Formula, Symmetry, Case, Functional, Result
K2NiF4-type barium orthostannate, -, +3% (110) biaxial strain, DFT (PBEsol), lowest zone-center optical phonon frequency (negative if imaginary) 63.64 cm-1; average electronic part of the relative permittivity 4.386; isotropically averaged refractive index n(λ → ∞) 2.094
TaSTe, -, "nanosheet, biaxial in-plane strain ε = +4%", SevenNet-0 (machine-learned potential), lowest zone-center optical phonon frequency (negative if imaginary) 78.11 cm-1
HfZrMo4N6, P3m1, -, PET-OMat-S (machine-learned potential), lowest zone-center optical phonon frequency (negative if imaginary) 81.55 cm-1
hexagonal close-packed iridium, -, -, DFT (PBE), lowest zone-center optical phonon frequency (negative if imaginary) 119.5 cm-1
InGaN₂, R3m, -, DFT (PBE), lowest zone-center optical phonon frequency (negative if imaginary) 103.0 cm-1
ScTiTaO6, P42nm, -, MACE-MPA-0+D3(BJ) (machine-learned potential), lowest zone-center optical phonon frequency (negative if imaginary) 38.91 cm-1
GaAl2N2Sb, P3m1, -, PET-OMat-S (machine-learned potential), lowest zone-center optical phonon frequency (negative if imaginary) 33.27 cm-1
L10 NiFe, -, -, PET-OMat-S (machine-learned potential), lowest zone-center optical phonon frequency (negative if imaginary) 203.3 cm-1
AlGa₃N₄, P3m1, uniaxially strained by -0.75% along [112̄0], DFT (PBEsol), lowest zone-center optical phonon frequency (negative if imaginary) 105.6 cm-1
MoOs₂Al, Fm3̄m, in the MoFe₂Al lattice, DFT-LDA, lowest zone-center optical phonon frequency (negative if imaginary) 252.9 cm-1
barium cuprate, Cmmm, -, MACE-MPA-0 (machine-learned potential), lowest zone-center optical phonon frequency (negative if imaginary) 61.03 cm-1
WTi₃Te₈, P6̄m2, -, rVV10, lowest zone-center optical phonon frequency (negative if imaginary) 11.95 cm-1
wurtzite cadmium telluride, -, "ε_biax = +3% in the (0001) plane, all other strains zero", DFT (PBE), lowest zone-center optical phonon frequency (negative if imaginary) 29.65 cm-1
BiAuPdSn, P3m1, -, PET-MAD-S 1.6 (machine-learned potential), lowest zone-center optical phonon frequency (negative if imaginary) 53.47 cm-1
rock-salt titanium nitride, Fm3̄m, sheared by +4.5% between the [001] and [110] axes, MEAM (force field), lowest zone-center optical phonon frequency (negative if imaginary) 541.1 cm-1
InGaPAs, P3m1, +2.4% biaxial strain in the (0001) plane, PET-OMAD-S (machine-learned potential), lowest zone-center optical phonon frequency (negative if imaginary) 53.29 cm-1